Computed values

compound & space group & case & functional & remark & result \\
\hline
interstitial hydrogen near the interface of an Al2O3 layer on In-terminated InAs(001) & - & 0.1 Å into the amorphous Al2O3 from interface 2, the lower cation-terminated (001) face of InAs against Al2O3, bonded to 1 O at charge +1, bonded to 1 O at charge -1, Fermi level at the VBM of InAs, against H2 molecules & hybrid DFT (HSE06) & one site in one model; includes a wider rearrangement of the stack; the H stays a proton, with its electrons on the stack's own atoms; an unsure charge correction; not checked against measurements & ΔE_f, charge state -1 0.05 eV \\
Si vacancy near the interface of ZrO2/SiO2 on Si (001) & - & 7.2 Å from interface 1 into the Si, upper (001) Si face in contact with SiO2, 4×Si bonds at the site, E_F at Si valence-band top, chemical potential from Si & HISS & one site in one model; a nearby site is lower; a lower state of another sort isn't counted; not checked against measurements & ΔE_f, charge state +2 4.22 eV; ΔE_f, charge state +1 4.22 eV; ΔE_f, charge state 0 4.80 eV \\
Ge at an interstitial site near the interface between HfO2/SiO2 and strained Si0.75Ge0.25(001) (in-plane lattice parameter of Si) & - & 2.3 Å into the amorphous SiO2 from interface 4, the lower (001) face of Si0.75Ge0.25 against SiO2, bonded to 3 O at charge +2, bonded to 1 H + 1 O + 1 Si at charge 0, Fermi level at the VBM of Si0.75Ge0.25, against Ge & DFT (r2SCAN) & one site in one model; not checked against measurements & ΔE_f, charge state +2 2.83 eV; ΔE_f, charge state +1 2.49 eV \\
HfCp(NH)Cl2 adsorbed on Hf/N-terminated HfN(100) & - & - & RPBE//rev-vdW-DF2 & the same calculation in rev-vdW-DF2 missed its lab check & formation energy w.r.t. Hf(s) + CH4(g) + HCl(g) + NH3(g) + H2(g) 0.66 eV \\
CH2CHCH adsorbed on Ni-terminated δ-Ni2Si(100) (axes b < a < c) precovered with 8.6 SiCl per nm² & - & 1.05 nm² cell & rev-vdW-DF2 & this method missed its lab check on clean surfaces; the surface itself rearranges; the layer rearranges into a higher form than its reference, and a lower one may exist; the layer has a lower arrangement that the search missed & formation energy (reference species: CH4(g), H2(g)) 6.13 eV; change in adsorption energy relative to the clean surface (positive = weaker binding) 3.28 eV \\
missing arsenic atom near the interface of In0.5Al0.5As coherently grown on In0.5Ga0.5As(001) & - & 9.5 Å into the In0.5Ga0.5As from interface 2, at a site bonded to 2 Ga + 2 In, Fermi level at the VBM of In0.5Ga0.5As, against grey As & hybrid DFT (HSE06) & one site in one model; not checked against measurements & ΔE_f, charge state +3 2.64 eV; ΔE_f, charge state +2 2.65 eV; ΔE_f, charge state +1 2.07 eV; ΔE_f, charge state 0 2.85 eV; ΔE_f, charge state -2 4.69 eV \\
CH2N adsorbed on Si-terminated Mo3Si(110) precovered with 11.8 N per nm² & - & 1.35 nm² cell & optB88-vdW//rev-vdW-DF2 & the same calculation in rev-vdW-DF2 missed its lab check on clean surfaces; the surface itself rearranges; the layer rearranges into a higher form than its reference, and a lower one may exist; the layer has a lower arrangement that the search missed; may include a further rebuilding of the surface & formation energy w.r.t. CH4(g) + NH3(g) + H2(g) 0.66 eV; change in adsorption energy relative to the clean surface (positive = weaker binding) -0.26 eV \\
F_O defect in melt-quenched amorphous InGaZnO4 (quench rate: 270 K/ps) & - & O site, original bond lengths Ga–O 1.88 Å, In–O 2.18 Å, Ga–O 2.22 Å, In–O 2.30 Å, E_F at the CBM, referenced to ½F2 and ½O2 & HSE06 (relaxed in HSE06) & a learned potential made the glass; not checked against measurements; one site in one model; may include the glass's own relaxation; includes a lasting rearrangement of the glass & ΔE_f (charge -1) -0.46 eV \\
CHCC(CH)O/Ir(100) & - & - & r2SCAN+rVV10//rev-vdW-DF2 & the same calculation in rev-vdW-DF2 missed its lab check & formation energy w.r.t. CH4(g) + H2O(g) + H2(g) 4.28 eV \\
CH2CHCH2 on a NiSi(010) surface terminated by both Ni and Si atoms (indexed with b < a < c) & - & - & r2SCAN+rVV10//rev-vdW-DF2 & the same calculation in rev-vdW-DF2 missed its lab check & formation energy (reference species: CH4(g), H2(g)) 1.55 eV \\
PtOCp adsorbed on Pt(111) & - & - & optB88-vdW//rev-vdW-DF2 & the same calculation in rev-vdW-DF2 missed its lab check; an adsorbate's ring lies on the surface, and has nearly left its metal & formation energy (reference phases: Pt(s), CH4(g), H2O(g), H2(g)) 6.44 eV \\
SiH2I on Si-terminated NiSi2(111) with 5.2 preadsorbed CH2CHCH2 per nm² & - & cell cross-section 1.15 nm^2 & RPBE//rev-vdW-DF2 & the same calculation in rev-vdW-DF2 missed its lab check on clean surfaces; the surface itself rearranges; the layer has a lower arrangement that the search missed; the search may have missed a lower arrangement of the layer & formation energy w.r.t. SiH4(g) + HI(g) + H2(g) 0.22 eV; change in adsorption energy relative to the clean surface (positive = weaker binding) 1.15 eV \\
N on O's site near the interface of SiO2 on the polar faces of Al0.25Ga0.75N & - & 5.5 Å into the amorphous SiO2 from interface 2, the N face, (000-1), of Al0.25Ga0.75N against SiO2, at a site bonded to 2 Si, Fermi level at the VBM of Al0.25Ga0.75N, against N2 molecules and O2 molecules & HISS & one site in one model; its depth differs with its charge; not checked against measurements & ΔE_f, charge state -1 8.93 eV \\
O_i in the interfacial region of SiO2 on Si(111) & - & d = 0.7 Å into Si, interface 2, q = 0: bonded to 2 Si, q = -2: bonded to 2 Si, E_F at VBM of Si, referenced to O2 molecules & HISS & one site in one model; the defect moves or rebonds away from this site; not checked against measurements & ΔE_f, charge state 0 -3.48 eV \\
cyclo[C(CH3)(Si)CHCHCHCH] adsorbed on Si-terminated ZrSi2(021) (axes c < a < b) & - & - & RPBE//rev-vdW-DF2 & the same calculation in rev-vdW-DF2 missed its lab check & formation energy w.r.t. CH4(g) + SiH4(g) + H2(g) 6.98 eV \\
SiH3SiHSiH3 on Si-terminated CoSi2(111) with 3.6 preadsorbed CO per nm² & - & cell cross-section 1.12 nm^2 & RPBE//rev-vdW-DF2 & the same calculation in rev-vdW-DF2 missed its lab check on clean surfaces; an adsorbed state may be short-lived & formation energy (reference species: SiH4(g), H2(g)) 0.40 eV \\
magnesium substituting for gallium near the interface of amorphous Al2O3 on amorphous InGa3Zn2O8 & - & 0.3 Å into the amorphous InGa3Zn2O8 from interface 1, at a site bonded to 4 O, Fermi level at the VBM of amorphous InGa3Zn2O8, against hcp Mg and α-Ga & HISS & one site in one model; a hybrid's energy for a metal is a doubtful reference; not checked against measurements & ΔE_f, charge state 0 0.50 eV; ΔE_f, charge state -1 2.19 eV \\
adsorbed Ni(PF3)3 on Al-terminated Ni2Al3(10-11) & - & - & rev-vdW-DF2 & this method missed its lab check; some starts fell apart, so it may be short-lived & formation energy (reference phases: Ni(s), HF(g), PH3(g), H2(g)) -7.16 eV \\
Zn on Hf's site near the interface of amorphous HfO2 on amorphous In3GaZn2O8 & - & 2.0 Å into the amorphous HfO2 from interface 1, at a site bonded to 8 O, Fermi level at the VBM of amorphous In3GaZn2O8, against hcp Zn and hcp Hf & hybrid DFT (HSE06) & one site in one model; includes a wider rearrangement of the stack; not converged with the cell's size; a hybrid's energy for a metal is a doubtful reference; not checked against measurements & ΔE_f, charge state -1 10.46 eV; ΔE_f, charge state -2 11.77 eV \\
missing O atom near the interface of a HfO2 film on Ge(001) & - & 0.4 Å into the amorphous HfO2 from interface 1, the upper (001) face of Ge against HfO2, at a site bonded to 2 Ge + 1 Hf, Fermi level at the VBM of Ge, against O2 molecules & HISS & one site in one model; not checked against measurements & ΔE_f, charge state 0 3.20 eV; ΔE_f, charge state -2 5.54 eV \\
N replacing O near the interface between an Al2O3 overlayer and Al0.25Ga0.75N(0001) & - & 0.7 Å into the amorphous Al2O3 from interface 1, the Ga face, (0001), of Al0.25Ga0.75N against Al2O3, at a site bonded to 2 Al + 1 Ga, Fermi level at the VBM of Al0.25Ga0.75N, against N2 molecules and O2 molecules & DFT (r2SCAN) & one site in one model; not checked against measurements & ΔE_f, charge state +2 4.40 eV; ΔE_f, charge state +1 4.44 eV; ΔE_f, charge state 0 5.05 eV; ΔE_f, charge state -1 6.95 eV \\
Mo(CH2CHCHCH2) adsorbed on O-precovered Mo(110) with 8.0 O atoms per nm² & - & cell cross-section 1.12 nm^2 & r2SCAN+rVV10//rev-vdW-DF2 & the same calculation in rev-vdW-DF2 missed its lab check on clean surfaces & E_f [reference phases: Mo(s), CH4(g), H2(g)] 4.89 eV \\
ScBr2(ads) on the mixed Sc–Si termination of ScSi(010) (unit cell edges c < a < b) & - & - & optB88-vdW//rev-vdW-DF2 & the same calculation in rev-vdW-DF2 missed its lab check & E_f [reference phases: Sc(s), HBr(g), H2(g)] -5.43 eV \\
AlMo3 & Pm-3n & neutral Mo vacancy (V_Mo), chemical-potential range limited by precipitation of the pure elements or by vacancies forming spontaneously, without other compounds as competing phases & RPBE on r2SCAN geometries & not checked against measurements & E_f (Mo-rich) 3.05 eV; E_f (Al-rich) 2.74 eV \\